Simulation summary

Calculations on an O atom (neighbours Ga at 1.79 Å (which has 4 O), Zn at 1.98 Å (3 O), In at 2.11 Å (6 O); 3.61 Å from the defect) at an O vacancy holding one H (charge -1; as H on metal; the missing O was bonded to 1 In, 1 Ga and 2 Zn; nearest metals Ga at 2.0 Å, In at 2.1 Å, Zn at 2.3 Å, Zn at 2.4 Å and In at 3.6 Å) in amorphous InGaZnO4 (a-InGaZnO4) with r2SCAN meta-GGA (remark: such values missed their lab check; a learned potential made the glass; it may ionize in a larger cell; metals trap two of the electrons, and in HSE06 such forms are almost never as stable as charge +1) yield a quadrupole coupling C_Q of ¹⁷O of 4.54 MHz and a field-gradient asymmetry η of 0.78.